Calculated properties

Formula, Space group, Case, Functional, Remark, Result
ordered PbSe0.5Te0.5, "Pmn2_1, no. 31", "(0 1 0) facet, 12.6 Å slab", SevenNet-l3i5 (machine-learned potential), -, γ_surf 0.11 J/m²
V2MoS6, "C2/m, no. 12", "2D form, 1-layer-thick film", mBEEF, -, DOS within ~0.2 eV of E_F 0.376 states/eV per atom
IrCuO4, "I4_1md, no. 109", "neutral missing O atom (next to 1 Cu and 2 Ir), 24-atom supercell", LDA, -, DOS within ~0.4 eV of E_F 0.631 states/eV per atom
TiTaC2, P4mm, "Zr substituting for Ta (site 3 of 3), 1 in 12", r2SCAN, -, "cell parameter a 3.124 Å; c-axis lattice parameter 13.22 Å; doped-site bond distance d_avg, averaged over the 6 nearest neighbours 2.252 Å; volume change per atom 0.781 %"
Ag2HgGeSSe3, "Cm, no. 8", -, r2SCAN, -, volume 25.6 A^3/atom
In2ZrI6, R-3, "sheet, 2 layers", HSE06, "doubtful: the run may have ended in a false, metastable or unconverged electronic or spin state", "calculated direct gap E_g,dir 2.008 eV"
SrAu6Ga4, P-6m2, "In substituting for Ga (9-fold site), 1 in 12", PBEsol, -, DOS within ~0.4 eV of E_F 0.339 states/eV per atom
AgCd2GaTe4, "I-42m, no. 121", "substitutional Ge on the Ga site, 1/4 substitution", r2SCAN+D3(BJ), -, calculated largest E_g near the Fermi energy 0.412 eV; calculated energy gap between occupied and unoccupied states 0.000 eV
Cu3Al2Te6, "R3, no. 146", -, LDA, doubtful: it includes the strain energy of another functional's geometry, E_f -0.05 eV per atom
TiPtCuAl, F-43m, -, PBEsol, -, C44 98.88 GPa; ν_H 0.386
ScSb3Se4Te2, Pm, -, SevenNet-0+D3(BJ) (machine-learned potential), -, E_f -0.60 eV per atom
TaVMoC2, "R3m, no. 160", -, PBEsol, -, E_f -0.44 eV per atom
MgY2Sc, -, "(110)-cut slab, ca. 7 Å thick, outermost magnesium exchanged for silver", PBEsol, -, DOS within ~0.2 eV of E_F 1.666 states/eV per atom
ordered GeHf0.5Ti0.5O3, "R3m, no. 160", "neutral missing O atom (site 1 of 2), 40-atom supercell", r2SCAN, -, mean radial displacement of the defect's first coordination shell (positive outward) -0.085 Å; largest host-atom relaxation distance 0.847 Å
Zr2Nb3Fe, "R-3m, no. 166", "substitutional Ru on the Fe site, 1/4 substitution", vdW-DF-C09, -, DOS within ~0.4 eV of E_F 0.944 states/eV per atom
MgTiAu4, "P4/mmm, no. 123", -, HSE06, -, calculated electronic band gap 0.00 eV
Ag12Sn3Sb, Fmm2, -, r2SCAN, "doubtful: the k-mesh, or the interpolation on it, may be too coarse", cell parameter a 9.646 Å; lattice parameter b 12.05 Å; c-axis lattice parameter 10.46 Å
Ti2ZnAl, P4/mmm, "neutral Ti vacancy, 32-atom cell", r2SCAN+D3(BJ)-ATM, -, DOS within ~0.4 eV of E_F 0.855 states/eV per atom
KCuS, "Pnma, no. 62", "(0 0 1) facet, 6.2 Å slab", HISS, -, IP 4.47 eV
Sc6In2N, "Fm-3m, no. 225", -, PBEsol, -, DOS within ~0.4 eV of E_F 0.874 states/eV per atom
Cd9Se3Te5S, P31m, close pair, PBEsol, -, calculated energy gap between occupied and unoccupied states 0.190 eV
Ti2Ag3, P4/nmm, "(110) surface, 9.4 Å film", SevenNet-0 (machine-learned potential), -, γ_surf 1.01 J/m²
In5As2Sb3, Cm, -, HSE06, -, calculated energy gap between occupied and unoccupied states 0.124 eV
HfTiPdCu, "P4mm, no. 99", "(1 1 0) facet, 9.1 Å slab", PBEsol, -, DOS within ~0.2 eV of E_F 0.731 states/eV per atom